HISS run on O vacancy near the interface of SiO2 on Si(001) under 1.5% biaxial tension, Si side of interface 1, 0.3 Å in, site bound to 2 Si (remark: one site in one model; shallow levels aren't counted) finished: stable charge across the gap of Si = 0.00 e